Formula & Space group & Method & Remark & Result \\
\hline
Ag2ZnSiTe4 & I-4 & GGA-PBEsol & doubtful & low-frequency dielectric constant 13 \\
CaY3 & P-6m2 & PET-OMat-S (machine-learned potential) & - & enthalpy of formation 0.0 eV per atom \\